Calculated properties

rev-vdW-DF2 gives AlBN2 (No. 38) (at p = 2 GPa) (remark: doubtful) an electron effective mass of 0.67 m₀.

r2SCAN+D3(BJ) predicts that chalcopyrite CuGaSe2 (I-42d) (+3% biaxial strain in the (001) plane) has a lowest zone-centre optic mode frequency (negative when imaginary) of 62.80 cm⁻¹.